DFT results

We ran r²SCAN+SOC on a neutral tantalum antisite on the tungsten site (site 1 of 4) in intermetallic Ta<sub>2</sub>W<sub>4</sub>Mo (Cm) (calculated in a cell of 28 atoms) and found that its electronic density of states near the Fermi level (within about 0.4 eV) is 0.448 states/eV per atom.
When a neutral H interstitial in YW4O12 (I4/mmm) (34-atom cell) is calculated with PBEsol (remark: doubtful: a missing or small moment may come from starting with too little spin, or none), the electronic density of states near the Fermi level (within about 0.4 eV) is 0.259 states/eV per atom.
We ran r²SCAN+rVV10 on a neutral indium antisite on the nickel site in intermetallic La<sub>2</sub>Pt<sub>3</sub>NiIn<sub>2</sub> (P3m1) (calculated in a cell of 32 atoms) and found that its electronic density of states near the Fermi level (within about 0.4 eV) is 0.513 states/eV per atom.
When Ti<sub>2</sub>IrPtCu<sub>2</sub>Al<sub>2</sub> (P-4m2) is calculated with r²SCAN, the electronic density of states near the Fermi level (within about 0.4 eV) is 0.503 states/eV per atom.